DFT results

At the PBEsol level, C8CrTa8V [P4/m] shows a net magnetic moment of 0.06 μB per atom.

According to PBEsol, AuGeHf4N2 [P-6m2] has a lowest optical phonon at the zone centre (negative if imaginary) of 53.41 cm⁻¹.

According to r2SCAN, Ni substituting for Co in Co2In3 [P-3m1] (1 in 12) (remark: doubtful: the cells may differ in a second way, such as a distortion that only some of them made, so their differences needn't come from the stated change) has a substitution energy of -1.14 eV.

At the HSE06 level, the (100) surface of ThAu2Si2 [I4/mmm] (6.5 Å film) shows a density of states within about 0.2 eV of the Fermi level of 0.397 states/eV per atom.